NiPdV (P-6m2, No. 187) | HISS | lowest zone-centre optic mode frequency (negative when imaginary): 61.53 cm^-1
Al4N3P (P3m1, No. 156) | MACE-MPA-0 (machine-learned potential) (remark: without LO-TO splitting) | top zone-centre optical mode: 747 cm^-1
Ga3InTe3S (P3m1, No. 156), under 1.5 GPa pressure | HSE06+D3 | mean atomic volume: 28 Å³ per atom
L12 Ru3Nb, +2% uniaxial strain parallel to [001] | DFT-LDA | electronic density of states near the Fermi level (within about 0.2 eV): 1.062 states/eV per atom | average v_F: 4.989 10⁵ m/s | energy relative to the unstrained structure: 4.471 meV atom⁻¹ | uniaxial tensile stress (negative in compression): 5.253 GPa
SrLi2SiO4 (I-42m, No. 121) | PBEsol+D3 | mean atomic volume: 11 Å³ per atom
AlGaIn2P4 (Cm, No. 8) | DFT-LDA (remark: doubtful: it includes the strain energy of another functional's geometry) | formation enthalpy: -0.3 eV atom⁻¹
Au2Ga2GeO6 (C2/m), at 9 GPa | DD-r²SCANH | calculated minimum vertical band gap: 2.327 eV
RhTiGe (P63/mmc, No. 194) | HSE06 hybrid DFT | calculated band gap E_g: 0.0 eV
ordered Si0.5Ge0.125Sn0.375 (Amm2, No. 38) | MACE-MPA-0 (machine-learned potential) | mean atomic volume: 26 Å³ per atom
ZrCaN2 (R-3m, No. 166), under 4 GPa pressure | M06-SX | calculated band gap E_g: 1.6 eV
Zn2Mg3Ag (Amm2, No. 38) | MACE-MPA-0 (machine-learned potential) | shear modulus (VRH average): 18.87 GPa | Hill-averaged Young's modulus: 50.10 GPa | max. Γ phonon freq. (computed cell): 256.4 cm^-1 | ΔE_mix vs. P-62m AgZn5 and P-62m AgMg5: -50.12 meV atom⁻¹ | Poisson's ratio (Hill): 0.328 | isotropic aggregate V_P: 3.952 km s⁻¹
LaTaAs2 (R-3m) | DFT (PBEsol) | elastic stiffness coefficient c13: 91.33 GPa | elastic stiffness coefficient c33: 166.8 GPa | elastic stiffness coefficient c44: 95.45 GPa | direction-averaged Drude plasma frequency: 3.115 eV | ab-plane unscreened plasma frequency: 3.304 eV | Drude plasma frequency for light polarized along c: 2.698 eV
HgGa2S2Se2 (C2), +4.5% shear strain between [100] and [010] | DFT (PBEsol) (remark: doubtful) | direction-averaged optical dielectric constant: 7.968 | directionally averaged long-wavelength refractive index: 2.823
MgRbH2F (P4/mmm, No. 123), +0.75% uniaxial strain parallel to [110] | r2SCAN meta-GGA | static ε_r: 8
InCuCdMgSe4 (Cm, No. 8) | MACE-MPA-0 (machine-learned potential) | formation enthalpy: -0.7 eV atom⁻¹
Ga2Al2AsSb3 (Pmm2, No. 25) | optB88-vdW | calculated band gap E_g: 0.2 eV
Ca2C4N4SeS3 (P1, No. 1) | DFT (PBEsol) (remark: doubtful: the cell and its end members may not have kept one structure) | ΔE_mix vs. C2/c CaC2N2S2 and C2/c CaC2N2Se2: 1.830 meV atom⁻¹
ordered Sn0.25Si0.75 (P3m1, No. 156), under biaxial strain of +1.5% in the (0001) plane | r2SCAN meta-GGA | a: 4.086 angstrom | c-axis length: 6.658 angstrom | density: 3.502 g/cm³ | average nearest-neighbor distance ⟨d_NN⟩: 2.437 angstrom | minimum first-shell coordination distance d_min of Sn: 2.548 angstrom | distance from tin to the furthest atom in its first coordination sphere: 2.612 angstrom
AlB2P3 (P3m1, No. 156) | DFT-LDA | mean atomic volume: 14 Å³ per atom
AuRb3CsI2Cl (Pm, No. 6) | DFT (PBEsol) | mean atomic volume: 44 Å³ per atom
LiZr3 (Pmmn) | DFT (PBEsol) | mean atomic volume: 21 Å³ per atom
SrPdH6 (R-3m) | DFT (PBEsol) | mean atomic volume: 10 Å³ per atom
Cd3Pt2Sr (P6/mmm, No. 191) | HSE06 hybrid DFT | electronic density of states near the Fermi level (within about 0.2 eV): 0.322 states/eV per atom
PbBaSe2 (P4/mmm, No. 123) | DFT-LDA (remark: without LO-TO splitting) | top zone-centre optical mode: 165 cm^-1